DFT results

We ran RPBE on the (101) facet of tetragonal MgIn in P4/mmm and found that its hydrogen adsorption energy calculated with the RPBE functional is 0.23 eV, its CO adsorption energy (RPBE) is -0.18 eV and its energy of adsorption of H minus that of CO using the Hammer–Hansen–Nørskov revised PBE (RPBE) functional is 0.41 eV.
When the (001) surface of Nd2Ni2Ga in Immm is calculated with RPBE, the hydrogen adsorption energy calculated with the RPBE functional is -0.27 eV, the CH3 adsorption energy (RPBE) is 0.49 eV and the energy of adsorption of H minus that of CH3 using the Hammer–Hansen–Nørskov revised PBE (RPBE) functional is -0.76 eV.
We ran RPBE on the (010) facet of orthorhombic Fe5AlSi4 in Immm and found that its hydrogen adsorption energy calculated with the RPBE functional is -0.11 eV, its CH3 adsorption energy (RPBE) is 1.02 eV and its energy of adsorption of H minus that of CH3 using the Hammer–Hansen–Nørskov revised PBE (RPBE) functional is -1.13 eV.
When the (011) surface of LaTbNi2Si4 in Amm2 is calculated with RPBE, the hydrogen adsorption energy calculated with the RPBE functional is -0.27 eV.
We ran RPBE on the (001) facet of tetragonal NbPt5Si in P4/mmm and found that its hydrogen adsorption energy calculated with the RPBE functional is -0.48 eV.
We ran RPBE on the (101) facet of tetragonal NpPd2Ge2 in I4/mmm and found that its hydrogen adsorption energy calculated with the RPBE functional is 0.48 eV, its CO adsorption energy (RPBE) is -0.82 eV and its energy of adsorption of H minus that of CO using the Hammer–Hansen–Nørskov revised PBE (RPBE) functional is 1.29 eV.
When the (01-12) surface of ErAl2Ge2 in P-3m1 is calculated with RPBE, the hydrogen adsorption energy calculated with the RPBE functional is -0.43 eV.
We ran RPBE on the (0001) facet of rhombohedral MgMnAu5Zn3 in R3m and found that its hydrogen adsorption energy calculated with the RPBE functional is 0.29 eV, its CO adsorption energy (RPBE) is -0.12 eV and its energy of adsorption of H minus that of CO using the Hammer–Hansen–Nørskov revised PBE (RPBE) functional is 0.41 eV.
When the (100) facet of orthorhombic TaRhSb in Pnma is calculated with RPBE, the hydrogen adsorption energy calculated with the RPBE functional is -0.19 eV, the CH3 adsorption energy (RPBE) is 0.42 eV and the energy of adsorption of H minus that of CH3 using the Hammer–Hansen–Nørskov revised PBE (RPBE) functional is -0.60 eV.
We ran RPBE on the (201) facet of tetragonal Tb2Cu2In in P4/mbm and found that its hydrogen adsorption energy calculated with the RPBE functional is -0.59 eV, its CH3 adsorption energy (RPBE) is 0.44 eV and its energy of adsorption of H minus that of CH3 using the Hammer–Hansen–Nørskov revised PBE (RPBE) functional is -1.03 eV.
When the (301) surface of PtCu8 in I4/mmm is calculated with RPBE, the hydrogen adsorption energy calculated with the RPBE functional is -0.25 eV, the CH3 adsorption energy (RPBE) is 0.88 eV and the energy of adsorption of H minus that of CH3 using the Hammer–Hansen–Nørskov revised PBE (RPBE) functional is -1.12 eV.
When the (101) surface of Mg2Pt2GeSi in P21/m is calculated with RPBE, the hydrogen adsorption energy calculated with the RPBE functional is -0.06 eV, the CH3 adsorption energy (RPBE) is 0.91 eV and the energy of adsorption of H minus that of CH3 using the Hammer–Hansen–Nørskov revised PBE (RPBE) functional is -0.97 eV.
When the (10-10) surface of MgCr2Te3 in P63/mmc is calculated with RPBE, the hydrogen adsorption energy calculated with the RPBE functional is -0.12 eV, the CO adsorption energy (RPBE) is -0.34 eV and the energy of adsorption of H minus that of CO using the Hammer–Hansen–Nørskov revised PBE (RPBE) functional is 0.22 eV.
When the (0001) facet of rhombohedral TiNbPd8 in R-3m is calculated with RPBE, the hydrogen adsorption energy calculated with the RPBE functional is -0.32 eV, the OH adsorption energy (RPBE) is 0.97 eV and the energy of adsorption of H minus that of OH using the Hammer–Hansen–Nørskov revised PBE (RPBE) functional is -1.30 eV.
We ran RPBE on the (20-1) facet of monoclinic Tb2RuGe2 in C2/m and found that its hydrogen adsorption energy calculated with the RPBE functional is -0.41 eV, its CH3 adsorption energy (RPBE) is 0.59 eV and its energy of adsorption of H minus that of CH3 using the Hammer–Hansen–Nørskov revised PBE (RPBE) functional is -1.00 eV.
When the (100) surface of Mg2Cu2GaAl in Ama2 is calculated with RPBE, the hydrogen adsorption energy calculated with the RPBE functional is -0.01 eV, the CH3 adsorption energy (RPBE) is 0.66 eV and the energy of adsorption of H minus that of CH3 using the Hammer–Hansen–Nørskov revised PBE (RPBE) functional is -0.66 eV.
When the (31-1) facet of monoclinic Tb2W2C3 in C2/m is calculated with RPBE, the hydrogen adsorption energy calculated with the RPBE functional is -0.97 eV, the nitrogen adsorption energy calculated with the RPBE functional is -1.12 eV and the difference in energy of adsorption (H minus N) at the GGA-RPBE level is 0.15 eV.
We ran RPBE on the (001) facet of tetragonal Hf2RhAu in P4/nmm and found that its hydrogen adsorption energy calculated with the RPBE functional is 0.14 eV, its CO adsorption energy (RPBE) is -0.50 eV and its energy of adsorption of H minus that of CO using the Hammer–Hansen–Nørskov revised PBE (RPBE) functional is 0.65 eV.
When the (10-14) facet of rhombohedral HfTiN2 in R-3m is calculated with RPBE, the hydrogen adsorption energy calculated with the RPBE functional is -0.21 eV.
We ran RPBE on the (001) facet of tetragonal LuRuSi in P4/nmm and found that its hydrogen adsorption energy calculated with the RPBE functional is -0.21 eV.
We ran RPBE on the (100) surface of PtPbBi in P213 and found that its hydrogen adsorption energy calculated with the RPBE functional is 0.20 eV.
When the (0001) surface of ScIr4In4 in P-3m1 is calculated with RPBE, the hydrogen adsorption energy calculated with the RPBE functional is -0.31 eV, the CH3 adsorption energy (RPBE) is 1.04 eV and the energy of adsorption of H minus that of CH3 using the Hammer–Hansen–Nørskov revised PBE (RPBE) functional is -1.35 eV.
We ran RPBE on the (131) facet of orthorhombic ErNiGe3 in Cmmm and found that its hydrogen adsorption energy calculated with the RPBE functional is -0.04 eV, its CH3 adsorption energy (RPBE) is 0.77 eV and its energy of adsorption of H minus that of CH3 using the Hammer–Hansen–Nørskov revised PBE (RPBE) functional is -0.81 eV.
When the (0001) facet of rhombohedral YRh4In4 in R-3m is calculated with RPBE, the hydrogen adsorption energy calculated with the RPBE functional is -0.17 eV, the CH3 adsorption energy (RPBE) is 0.90 eV and the energy of adsorption of H minus that of CH3 using the Hammer–Hansen–Nørskov revised PBE (RPBE) functional is -1.08 eV.